Calculated properties

| Formula | Symmetry | Theory | Remark | Computed absorption onset energy minus bandgap [eV] | Direct optical absorption onset E_onset at 10 μm⁻¹ [eV] | Direct absorption coefficient at 589 nm [per μm] | Ideal solar cell efficiency for a 0.5 μm thick absorber with direct absorption only [%] |
|---|---|---|---|---|---|---|---|
| Rb2NbI4Cl2 | C2/m | r2SCAN+rVV10 shifted to the HSE06 gap | - | 0.07 | 2.80 | 0.44 | 17.7 |
| CuCoCrF6 | P-31c | r2SCAN+U shifted to the HSE06 gap | - | 0.02 | 2.49 | 0.00 | 13.1 |
| Cs2PrSmSe4 | P2/m | r2SCAN+rVV10 shifted to the HSE06 gap | 4f levels left out | 0.51 | 3.20 | 0.00 | 3.4 |
| Sn2VF6 | P-3m1 | r2SCAN+U shifted to the HSE06 gap | - | 0.11 | 5.18 | 0.00 | 14.2 |
| BiGa2SbO8 | Cmmm | r2SCAN shifted to the HSE06 gap | - | 0.67 | 3.52 | 0.073 | 11.0 |
| NaAg2ThCl8 | P2/m | r2SCAN+rVV10 shifted to the HSE06 gap | - | 0.06 | 0.38 | 9.4 | 2.9 |
| BaAgAuTe2 | Cmme | r2SCAN+rVV10 shifted to the HSE06 gap | - | 0.36 | 2.31 | 6.4 | 21.9 |
| AgIrCl6 | C2 | r2SCAN+rVV10 shifted to the HSE06 gap | - | 0.02 | 0.95 | 21 | 29.8 |
| Cr2ReO6 | P42/mnm | r2SCAN+U shifted to the HSE06 gap | - | 0.49 | 2.02 | 9.2 | 17.7 |
| Rb2Li2CeTe4 | C2/m | r2SCAN+rVV10 shifted to the HSE06 gap | - | 0.37 | 1.92 | 25 | 22.2 |
| BiInTeS2 | P21/m | r2SCAN+rVV10 shifted to the HSE06 gap | - | 0.40 | 2.23 | 3.5 | 17.7 |
| Mg3AsP | P21/m | r2SCAN+rVV10 shifted to the HSE06 gap | - | 0.43 | 3.34 | 0.00 | 10.2 |
| LaUO2(CN2) | Cm | r2SCAN shifted to the HSE06 gap | - | 0.06 | 1.63 | 21 | 30.0 |
| Nb3V(PO4)6 | P1 | r2SCAN+U shifted to the HSE06 gap | - | 0.03 | 4.81 | 0.00 | 7.0 |
| ordered Cs0.5Rb1.5ZnPb | Pm | r2SCAN shifted to the HSE06 gap | - | 0.37 | 1.46 | 64 | 12.6 |
| C26H22N4O6 | P-1 | r2SCAN+rVV10 shifted to the HSE06 gap | - | 0.02 | 4.40 | 0.00 | 5.6 |